Task: estimate the r2SCAN result for interstitial Ar in Al (Fm-3m) (most stable site, Ar takes a site of Al and pushes that atom out, Ar next to 15 Al, host Al displaced off the lattice sites).
Answer: nearest Ar–Al separation 2.99 Å and distance from Ar to the nearest ideal Al lattice site (vacant) 0.09 Å